When Ga$_3$NiLa(100) surface in I-4m2, no. 119 (slab thickness = 6.3 Å) is calculated with DFT (PBEsol), the γ$_{surf}$ is 1.20 J m⁻².
When Rh$_2$YB$_2$C(100) surface in I4/mmm, no. 139 (slab thickness = 9.4 Å) is calculated with PET-OMAD-S (machine-learned potential), the γ$_{surf}$ is 1.97 J m⁻².
When CuCo$_2$Nb(110) surface in Fm-3m, no. 225 (slab thickness = 6.1 Å) is calculated with vdW-DF2 (remark: doubtful: it includes the strain energy of another functional's geometry), the γ$_{surf}$ is 1.95 J m⁻².
We ran WC on NiSbAs(010) surface in Pmn2$_1$, no. 31 (slab thickness = 9.8 Å) (remark: doubtful: it includes the strain energy of another functional's geometry) and found that its γ$_{surf}$ is 1.21 J m⁻².
When AlPtCa(100) surface in Pnma, no. 62 (slab thickness = 3.5 Å) is calculated with HSEsol (remark: doubtful: it includes the strain energy of another functional's geometry), the γ$_{surf}$ is 1.25 J m⁻².
We ran vdW-DF-C09 on the (001) surface of Mn6FeCo5 in Immm (17.8 Å film) (remark: doubtful: it includes the strain energy of another functional's geometry) and found that its γ$_{surf}$ is 3.15 J m⁻².
When PdMg$_2$(101) surface in I4/mcm, no. 140 (slab thickness = 4.2 Å) is calculated with DFT (PBEsol), the γ$_{surf}$ is 1.06 J m⁻².
We ran r2SCAN+rVV10 on the (110) surface of SrReF6 in Fm-3m (9.2 Å film) (remark: doubtful: it includes the strain energy of another functional's geometry) and found that its γ$_{surf}$ is 0.62 J m⁻².
We ran HSE06 hybrid DFT on PtSnGe(110) surface in F-43m, no. 216 (slab thickness = 8.8 Å) (remark: doubtful: it includes the strain energy of another functional's geometry) and found that its γ$_{surf}$ is 0.69 J m⁻².
We ran DFT (PBEsol) on Cu$_6$Au$_5$Ni(010) surface in Cmmm, no. 65 (slab thickness = 5.8 Å) and found that its γ$_{surf}$ is 1.42 J m⁻².
We ran DFT-LDA on the (110) surface of HC2N3 in Cmc21 (11.6 Å film) (remark: doubtful: it includes the strain energy of another functional's geometry) and found that its γ$_{surf}$ is 0.67 J m⁻².
When BiFeSc$_4$(010) surface in C2/c, no. 15 (slab thickness = 12.4 Å) is calculated with DFT (PBEsol), the γ$_{surf}$ is 0.73 J m⁻².
We ran DFT (PBEsol) on GaNiRuMg(110) surface in F-43m, no. 216 (slab thickness = 8.4 Å) and found that its γ$_{surf}$ is 1.75 J m⁻².
When RuSr$_3$C$_4$(010) surface in C2/m, no. 12 (slab thickness = 7.5 Å) is calculated with r2SCAN+SOC (remark: doubtful: it includes the strain energy of another functional's geometry), the γ$_{surf}$ is 1.09 J m⁻².
We ran DFT (PBEsol) on BiSn$_2$Au$_3$(010) surface in P2$_1$/m, no. 11 (slab thickness = 6.3 Å) and found that its γ$_{surf}$ is 0.69 J m⁻².
We ran DFT (PBEsol) on PtIrGe$_4$(110) surface in I4$_1$/amd, no. 141 (slab thickness = 4.2 Å) and found that its γ$_{surf}$ is 1.09 J m⁻².
When RuV$_3$Zr$_2$(10-10) surface in P6$_3$/mmc, no. 194 (slab thickness = 4.5 Å) is calculated with DFT (PBEsol), the γ$_{surf}$ is 2.48 J m⁻².
When InAu$_5$(110) surface in P2/m, no. 10 (slab thickness = 11.4 Å) is calculated with r2SCAN meta-GGA (remark: doubtful: the cells may differ in a second way, such as a distortion that only some of them made, so their differences needn't come from the stated change), the γ$_{surf}$ is 0.65 J m⁻².
We ran PET-OMAD-S (machine-learned potential) on the (001) face of wilkmanite (Ni$_3$Se$_4$) in C2/m, no. 12 (slab thickness = 10.5 Å) and found that its γ$_{surf}$ is 1.05 J m⁻².
When Sn$_2$AgAuCo(11-20) surface in P3m1, no. 156 (slab thickness = 6.5 Å) is calculated with HSE06 hybrid DFT (remark: doubtful: it includes the strain energy of another functional's geometry), the γ$_{surf}$ is 0.35 J m⁻².
When the (010) surface of Cd3Zn2SeTe4 in Imm2 (8.8 Å film) is calculated with r2SCAN+SOC (remark: doubtful: it includes the strain energy of another functional's geometry), the γ$_{surf}$ is 0.29 J m⁻².
When W$_8$V(100) surface in I4/mmm, no. 139 (slab thickness = 18.8 Å) is calculated with DFT (PBEsol), the γ$_{surf}$ is 4.31 J m⁻².
When the (11-20) surface of InGa2B2P5 in R3m (7.3 Å film) is calculated with r2SCAN+D3(BJ)-ATM, the γ$_{surf}$ is 0.63 J m⁻².
We ran HSE06 hybrid DFT on In$_6$Rh$_5$(001) surface in Immm, no. 71 (slab thickness = 20.3 Å) (remark: doubtful: it includes the strain energy of another functional's geometry) and found that its γ$_{surf}$ is 1.17 J m⁻².